Computed values

As$_2$Ge$_2$Te$_5$ [P$\bar{3}$m1] was studied in CAM-B3LYP, where its calculated smallest direct gap equals 2.476 eV. When GaInO3 (β-Ga2O3 type, C2/m) is measured, the band gap is 3.3 eV (approximate). GaInO$_3$ [Cmc2$_1$] was studied in RS-DDH, where its calculated smallest direct gap equals 4.144 eV.